[HSE06-D3(BJ)//r2SCAN+rVV10] amorphous HfO2 with 6.7 OH/nm², reaction O-H* + HfCp2Cl2 → O-Hf(C5H5)2Cl* + HCl (HfCp2Cl2 = dichlorobis(cyclopentadienyl)hafnium) at a full inhibitor layer of aniline (bound by aniline + OH* → C6H6N* + H2O; 4.2 per nm²), surface cell area 1.19 nm² (remark: not checked against measurements; from a constrained structure, not a true saddle; one patch of a glass that a learned potential made): transition-state energy relative to the separated reactants = 3.69 eV, ΔE‡ (from the adsorbed state) = 4.48 eV, transition-state destabilization by the inhibitor (positive if raised), inhibited minus uninhibited surface at their respective best sites = 4.50 eV
[rev-vdW-DF2//r2SCAN+rVV10] methylated amorphous SiO2 (a model of SiOCH), with 2.8 Si-CH3 and 1.4 OH per nm², reaction O-H* + Ru(EtCp)2 → O-Ru(EtCp)* + EtCpH (Ru(EtCp)2 = bis(ethylcyclopentadienyl)ruthenium) at a full inhibitor layer of 1,3-dimethylimidazol-2-ylidene (bound by IMe + H* → C5H9N2*; 0.7 per nm²), 1.45 nm² cell (remark: not checked against measurements; one patch of a glass that a learned potential made; the slab may have a lower form): transition-state energy relative to the separated reactants = 1.45 eV, ΔE‡ (from the adsorbed state) = 2.29 eV, transition-state destabilization by the inhibitor (positive if raised), inhibited minus uninhibited surface at their respective best sites = 0.24 eV, ΔE_r for forming the adsorbed products from the non-interacting reactants = 0.55 eV, reaction energy from the separated reactants to the separated products = 2.03 eV
[r2SCAN+rVV10] amorphous Si3N4 film surface with NH2 and NH site densities of 4.3 and 4.3 nm⁻², respectively, reaction [CHO2]* + Mo(CO)6 → [CHO2]Mo(CO)5* + CO at a full inhibitor layer of HCOOH (bound by HCOOH + NH2* → CHO2* + NH3; 4.3 per nm²), surface cell area 1.16 nm² (remark: not checked against measurements; an unconfirmed saddle; its edge-sharing tetrahedra may be unusually reactive; one patch of a glass that a learned potential made; the slab has a lower form): transition-state energy relative to the separated reactants = 0.78 eV, ΔE‡ (from the adsorbed state) = 1.35 eV
[rev-vdW-DF2//r2SCAN+rVV10] amorphous Al2O3 with 7.2 OH/nm², reaction O-H* + AlMe2(OiPr) → O-AlMe2* + iPrOH (AlMe2(OiPr) = isopropoxodimethylaluminium) at a full inhibitor layer of (dimethylamino)trimethylsilane (bound by SiMe3(NMe2) + H* → SiC3H9* + C2H7N; 2.7 per nm²), surface cell area 1.11 nm² (remark: not checked against measurements; one patch of a glass that a learned potential made; the slab has a lower form; the top may be a constrained point on the way into the layer): transition-state energy relative to the separated reactants = -0.11 eV, transition-state destabilization by the inhibitor (positive if raised), inhibited minus uninhibited surface at their respective best sites = 2.04 eV
[r2SCAN+rVV10] amorphous TiO2 with 4.1 OH/nm², reaction O-[C5H13O2Si]* + MoCl5 → O-MoCl4* + [C5H13O2Si]Cl at a full inhibitor layer of trimethoxy(propyl)silane (bound by Si(nPr)(OMe)3 + H* → SiC5H13O2* + CH4O; 2.0 per nm²), surface cell area 1.46 nm² (remark: not checked against measurements; an unconfirmed saddle; one patch of a glass that a learned potential made): transition-state energy relative to the separated reactants = 0.69 eV, ΔE‡ (from the adsorbed state) = 1.48 eV
[rev-vdW-DF2//r2SCAN+rVV10] Cu2O(100) with 5.6 bridging OH/nm² (model of native copper oxide), reaction HfCl4 → HfCl3* + Cl* at a full inhibitor layer of butanethiol (bound by BuSH + OH* → C4H9S* + H2O; 5.6 per nm²), surface cell area 1.43 nm² (remark: not checked against measurements; from a constrained structure, not a true saddle): transition-state energy relative to the separated reactants = 3.79 eV, ΔE‡ (from the adsorbed state) = 4.07 eV, transition-state destabilization by the inhibitor (positive if raised), inhibited minus uninhibited surface at their respective best sites = 4.59 eV
[r2SCAN+rVV10] clean (111) surface of copper, reaction RuO4 → RuO3* + O* at a full inhibitor layer of acetic acid (bound by AcOH → C2H3O2* + ½ H2; 6.7 per nm²), less one molecule per cell,, surface cell area 1.48 nm² (remark: not checked against measurements; the inhibitors move aside, over an unknown barrier): transition-state energy relative to the separated reactants = -1.68 eV, ΔE‡ (from the adsorbed state) = 0.77 eV, transition-state destabilization by the inhibitor (positive if raised), inhibited minus uninhibited surface at their respective best sites = 1.13 eV, ΔE_r for forming the adsorbed products from the non-interacting reactants = -1.84 eV
[r2SCAN+rVV10] hydrogenated amorphous silicon carbonitride (a-SiCN:H, 39 at.% H, Si36N22C28H54 cell), reaction Si-H + HBr → Si-Br + H2 of one molecule with one Si-H bond, one typical bond, r(Si–H) = 1.5 Å, CN(attacked Si) = 1 H + 1 N + 2 C, CN(leaving H) = 1 Si (remark: barely checked against measurements; the glass is a bond-switching model; probably about 0.2 eV too low, to judge by coupled cluster on molecules): ΔE‡ (relative to the separated gas molecule and glass) = 0.71 eV, barrier to reaction from the molecule's energetically most favourable state beside the bond = 1.22 eV